[GGA-PBE] GaMg2Li (Fm-3m): shear elastic modulus = 22 GPa, Young's modulus E = 55 GPa
[r2SCAN meta-GGA] UOs2P2 (I4/mmm): shear elastic modulus = 103.9 GPa, Young's modulus E = 265 GPa
[GGA-PBE] GaPt2Y (P63/mmc): shear elastic modulus = 42.7 GPa, Young's modulus E = 115 GPa
[GGA-PBE] Sn2Pd4ZrTm (P4/mmm): shear elastic modulus = 23 GPa, Young's modulus E = 64 GPa
[r2SCAN meta-GGA] CoPtBe2 (Fm-3m): shear elastic modulus = 125 GPa, Young's modulus E = 317 GPa
[r2SCAN meta-GGA] Lu2YHfN4 (P4/mmm): shear elastic modulus = 156.7 GPa, Young's modulus E = 374 GPa
[r2SCAN meta-GGA] NbRbOCl4 (P4): shear elastic modulus = 12 GPa, Young's modulus E = 29 GPa
[r2SCAN+rVV10] HgAu2P2 (Cmcm): shear elastic modulus = 27 GPa, Young's modulus E = 74 GPa
[r2SCAN meta-GGA] C15 Ir2Sr: shear elastic modulus = 61 GPa, Young's modulus E = 162 GPa
[r2SCAN meta-GGA] AuAgMg (P3m1): shear elastic modulus = 18.8 GPa, Young's modulus E = 53 GPa
[r2SCAN meta-GGA] CsMnSeS (Immm): shear elastic modulus = 5 GPa, Young's modulus E = 14 GPa
[r2SCAN meta-GGA] AuPt3Gd2Ge4 (P-4m2): shear elastic modulus = 34 GPa, Young's modulus E = 93 GPa